Task: estimate the HSE06 result for Br2 Cl6 Ga2 V1 [P-3].
Answer: maximum absolute local magnetic moment on V (atomic-sphere integration) 2.50 μB

Task: estimate the HSE06 result for Mn2 O5 Ta1 [Cmcm].
Answer: maximum absolute local magnetic moment on Mn (atomic-sphere integration) 3.78 μB

Q: What does HSE06 give for Cu3 Nb1 O16 P4 [Pm]?
A: The maximum absolute local magnetic moment on Cu (atomic-sphere integration) is 0.75 μB.

Task: estimate the HSE06 result for NaCrTiO4 [Imma].
Answer: maximum absolute local magnetic moment on Cr (atomic-sphere integration) 2.50 μB